[r²SCAN with HSE06 band edges] Ba1 F10 Zr2 (C2/c, No. 15), F vacancy, site 8f at 0.15 0.21 0.07: (+/0) CTL above the VBM = 7.29 eV, donor ionization energy (+/0) = 1.00 eV, acceptor ionization energy (0/-) = 7.68 eV, (0/-) CTL below the CBM = 0.62 eV
[r²SCAN with HSE06 band edges] Mg2Mo3O8 (P63mc), Mo on Mg's site, site 2b at 1/3 2/3 0.39 (remark: further charges may be stable): (3+/2+) CTL above the VBM = 0.42 eV, (3+/2+) CTL below the CBM = 1.48 eV, (2+/+) CTL above the VBM = 0.70 eV, (2+/+) CTL below the CBM = 1.20 eV, (+/0) CTL above the VBM = 1.77 eV, donor ionization energy (+/0) = 0.13 eV
[HSE] Mg2ZnSe2S (Cmc21), Ni on Mg's site: (+/0) CTL above the VBM = 0.01 eV, donor ionization energy (+/0) = 3.52 eV, acceptor ionization energy (0/-) = 2.51 eV, (0/-) CTL below the CBM = 1.02 eV
[r²SCAN+rVV10 with HSE06 band edges] K2SeBr6 (P4/mnc), interstitial Br, in equilibrium with the phases into which the crystal would decompose: defect formation enthalpy with the Fermi energy at midgap = 1.52 eV
[r²SCAN+rVV10] rhenium oxide tetrafluoride (C2/c, No. 15), (100) surface plane, terminated by 2 F over OF: γ_surf = 0.1 J m⁻²
[r²SCAN] Mg4 Ni1 Pt3 (I4/mmm, No. 139), (101) surface plane, terminated by Ni over Mg and, on the other side, terminated by Mg over Pt, Mg, Pt, Mg and Pt: averaged surface energy E_surf = 1.52 J m⁻², average tensile surface stress (τ11 + τ22)/2 = 1.3 N/m
[r²SCAN] strontium monoaluminate (P6₃, No. 173), hole trapped by its own lattice distortion: polaron binding energy = 0.98 eV, energy level above the valence band maximum = 2.72 eV, energy cost of the lattice distortion = 1.74 eV
[r²SCAN+rVV10 with HSE06 band edges] MgZnTe2 (I-42d), Li on Mg's site, in the growth that favours it most: defect formation energy at the valence band maximum (q = +1) = 1.30 eV, defect formation energy at the valence band maximum (q = 0) = 1.22 eV, defect formation energy at the valence band maximum (q = -1) = 1.32 eV
[r²SCAN] hafnon (hafnium(IV) silicate): calculated smallest direct gap = 6.36 eV, calculated band gap with SOC = 5.99 eV [expt.: HfSiO4 (amorphous): band gap = 6.0 eV]
[r²SCAN] Cu₂Zn₀.₆₂₅Mg₀.₃₇₅SiS₄ (Pmn2₁, No. 31), substitutionally disordered alloy: enthalpy of mixing = 1.3 meV atom⁻¹, interaction parameter Ω = 0.043 eV per shared site, mass density = 3.81 g cm⁻³, relative excess volume V^E/V_Vegard = 0.0 %
[r²SCAN] ScAlO3 perovskite (Pnma), (001) surface, ending in 2 O over O: energy of occupied surface states above the valence band maximum = 0.31 eV, depth of empty surface states below the conduction band minimum = 0.68 eV, mean tensile surface stress (τ11 + τ22)/2 = 3.7 N/m
[r²SCAN] Al1 Ir3 Y2 (R3̄m, No. 166), (0001) surface plane, terminated by half a layer of Al over Y: mean tensile surface stress (τ11 + τ22)/2 = 4.1 N/m
[DD-RSH-CAM] Al4 O7 Sn1 (Pmn2₁, No. 31), H interstitial: (+/-) CTL above the VBM = 4.42 eV, (+/-) CTL below the CBM = 1.80 eV
[r²SCAN with HSE06 band edges] MgZnS2 (Pmc21), Al on Zn's site, in the growth that favours it most: defect formation enthalpy with the Fermi energy at midgap = -0.49 eV
[r²SCAN] Ruddlesden-Popper distrontium iridium tetroxide, Te as a dilute alloying solute (remark: it replaces Ir; with a chemical potential of -0.06 eV for the replaced atom): heat of solution ΔH_sol from the pure element = -0.75 eV
[r²SCAN with HSE06 band edges] Ba3MgSb2O9 (P63/mmc), Ni on Mg's site, in the growth that favours it most: defect formation enthalpy with the Fermi energy at midgap = 0.08 eV